First-principles data

The (100) surface of KHg2 (Imma) (10.2 Å film) was studied in r²SCAN, where its mean distance to the nearest neighbour equals 3.234 Å, its distance between the film's outermost nuclei equals 7.962 Å and its shortest distance between two atoms equals 3.066 Å.
GaAl5N6 (10-10) (P31m, No. 157) (14.1 Å film) was studied in PBE, where its mean distance to the nearest neighbour equals 1.874 Å, its distance between the film's outermost nuclei equals 12.70 Å and its shortest distance between two atoms equals 1.792 Å.
Within PBE+D3(BJ), an ultrathin sheet of ordered In0.5Ga0.5Se (P6_3mc, No. 186) (2 layers) is found to have a mean distance to the nearest neighbour of 2.573 Å, a height between the outermost atoms of 13.34 Å and a mean spacing of the layers of 8.212 Å.
Within PBE, GaAl2P3 (010) (Imm2, No. 44) (11.7 Å film) is found to have a mean distance to the nearest neighbour of 2.360 Å, a distance between the film's outermost nuclei of 10.15 Å and a shortest distance between two atoms of 2.334 Å.
AgCuS (010) (Cmcm, No. 63) (3.4 Å film) was studied in PBE, where its mean distance to the nearest neighbour equals 2.234 Å, its distance between the film's outermost nuclei equals 2.442 Å and its shortest distance between two atoms equals 2.130 Å.
Within r²SCAN, Ti3MoN2 (010) (Imm2, No. 44) (8.3 Å film) is found to have a mean distance to the nearest neighbour of 2.021 Å, a distance between the film's outermost nuclei of 6.507 Å and a shortest distance between two atoms of 1.958 Å.
The (10-10) surface of TaNbC2 (P-3m1) (16.2 Å film) was studied in PBEsol, where its mean distance to the nearest neighbour equals 2.213 Å, its distance between the film's outermost nuclei equals 14.70 Å and its shortest distance between two atoms equals 2.133 Å.
An ultrathin sheet of ordered Sb2Se1.5Te1.5 (P2/m, No. 10) (2 layers) was studied in r2SCAN+rVV10, where its mean distance to the nearest neighbour equals 2.867 Å, its height between the outermost atoms equals 17.74 Å and its mean spacing of the layers equals 10.17 Å.
Ti3NbAl2C2 (11-20) (P3m1, No. 156) (7.7 Å film) was studied in PBE, where its mean distance to the nearest neighbour equals 2.238 Å, its distance between the film's outermost nuclei equals 6.106 Å and its shortest distance between two atoms equals 2.007 Å.
A (0001) film of FeCo2 (about 12 Å thick ({111} on the underlying cubic axes), with Pt for the outermost Co) was studied in PBE, where its mean distance to the nearest neighbour equals 2.495 Å, its height between the outermost atoms equals 10.72 Å and its distance from a replaced site to the nearest atom of the rest of the film equals 2.687 Å.
Within PBE, Co2NiSi6 (100) (I4/mmm, No. 139) (7.6 Å film) is found to have a mean distance to the nearest neighbour of 2.314 Å, a distance between the film's outermost nuclei of 6.045 Å and a shortest distance between two atoms of 2.264 Å.
Within PBEsol, NbCo6Ge6 (10-11) (P6/mmm, No. 191) (11.2 Å film) is found to have a mean distance to the nearest neighbour of 2.382 Å, a distance between the film's outermost nuclei of 10.11 Å and a shortest distance between two atoms of 2.262 Å.
Within r²SCAN, the (001) surface of MgO (Fm-3m) (8.4 Å film) is found to have a mean distance to the nearest neighbour of 2.090 Å, a distance between the film's outermost nuclei of 6.347 Å and a shortest distance between two atoms of 2.082 Å.
Within PBE, Zn3SSeTe (010) (Cm, No. 8) (6.1 Å film) is found to have a mean distance to the nearest neighbour of 2.390 Å, a distance between the film's outermost nuclei of 4.684 Å and a shortest distance between two atoms of 2.286 Å.
AuAg (010) (Pmmn, No. 59) (10.1 Å film) was studied in PBEsol, where its mean distance to the nearest neighbour equals 2.840 Å, its distance between the film's outermost nuclei equals 8.083 Å and its shortest distance between two atoms equals 2.830 Å.
Within PBE+D3(BJ), an ultrathin sheet of β-GaS (P6_3/mmc, No. 194) (2 layers) is found to have a mean distance to the nearest neighbour of 2.343 Å, a height between the outermost atoms of 12.37 Å and a mean spacing of the layers of 7.739 Å.
Within PBE, Sr2CuO3 (100) (Immm, No. 71) (3.6 Å film) is found to have a mean distance to the nearest neighbour of 2.083 Å, a distance between the film's outermost nuclei of 2.407 Å and a shortest distance between two atoms of 1.933 Å.
Within PBE, TiVSi4 (010) (P2/c, No. 13) (16.9 Å film) is found to have a mean distance to the nearest neighbour of 2.507 Å, a distance between the film's outermost nuclei of 14.90 Å and a shortest distance between two atoms of 2.476 Å.
An ultrathin sheet of W2MoS5Se (Cm, No. 8) (1 layer) was studied in PBE+D3(BJ), where its mean distance to the nearest neighbour equals 2.418 Å, its height between the outermost atoms equals 3.326 Å, its lattice constant a equals 3.179 Å and its lattice constant b equals 16.50 Å.
B20 RuSi (001) (7.0 Å film) was studied in LDA, where its mean distance to the nearest neighbour equals 2.394 Å, its distance between the film's outermost nuclei equals 5.381 Å and its shortest distance between two atoms equals 2.379 Å.
ordered In0.5Ga0.5Bi (001) (P4_2/nmc, No. 137) (4.9 Å film) was studied in PBE, where its mean distance to the nearest neighbour equals 3.041 Å, its distance between the film's outermost nuclei equals 3.661 Å and its shortest distance between two atoms equals 3.041 Å.
Within PBEsol, the (10-10) face of zincite (ZnO) (5.6 Å film) is found to have a mean distance to the nearest neighbour of 1.871 Å, a distance between the film's outermost nuclei of 3.808 Å and a shortest distance between two atoms of 1.849 Å.
Within PBE, ZrNbN2 (11-20) (P-6m2, No. 187) (9.2 Å film) is found to have a mean distance to the nearest neighbour of 2.149 Å, a distance between the film's outermost nuclei of 7.717 Å and a shortest distance between two atoms of 2.026 Å.
The (10-10) surface of cinnabar HgTe (P3121) (5.5 Å film) was studied in PBE, where its mean distance to the nearest neighbour equals 2.895 Å, its distance between the film's outermost nuclei equals 5.007 Å and its shortest distance between two atoms equals 2.797 Å.
Within r²SCAN, RhSb3 (110) (Im-3, No. 204) (16.3 Å film) is found to have a mean distance to the nearest neighbour of 2.596 Å, a distance between the film's outermost nuclei of 15.37 Å and a shortest distance between two atoms of 2.484 Å.
HfTaNbC3 (010) (Imm2, No. 44) (9.0 Å film) was studied in PBEsol, where its mean distance to the nearest neighbour equals 2.160 Å, its distance between the film's outermost nuclei equals 6.799 Å and its shortest distance between two atoms equals 2.055 Å.
ordered SnS0.5Se0.5 (11-20) (R-3m, No. 166) (4.1 Å film) was studied in PBEsol, where its mean distance to the nearest neighbour equals 2.650 Å, its distance between the film's outermost nuclei equals 2.084 Å and its shortest distance between two atoms equals 2.617 Å.
Within r²SCAN, cubic Mg2Ge (111) (11.0 Å film) is found to have a mean distance to the nearest neighbour of 2.716 Å, a distance between the film's outermost nuclei of 8.812 Å and a shortest distance between two atoms of 2.679 Å.
Within PBE, AlBN2 (11-20) (R3m, No. 160) (4.3 Å film) is found to have a mean distance to the nearest neighbour of 1.578 Å, a distance between the film's outermost nuclei of 3.090 Å and a shortest distance between two atoms of 1.444 Å.
L12 Pd3Sn (111) (Pm-3m, No. 221) (11.5 Å film) was studied in r²SCAN, where its mean distance to the nearest neighbour equals 2.804 Å, its distance between the film's outermost nuclei equals 9.256 Å and its shortest distance between two atoms equals 2.787 Å.
CuSn4 (110) (Ccce, No. 68) (11.3 Å film) was studied in PBE, where its mean distance to the nearest neighbour equals 2.702 Å, its distance between the film's outermost nuclei equals 10.24 Å and its shortest distance between two atoms equals 2.670 Å.
Within r²SCAN, WNi (110) (P4/mmm, No. 123) (7.5 Å film) is found to have a mean distance to the nearest neighbour of 2.525 Å, a distance between the film's outermost nuclei of 5.515 Å and a shortest distance between two atoms of 2.488 Å.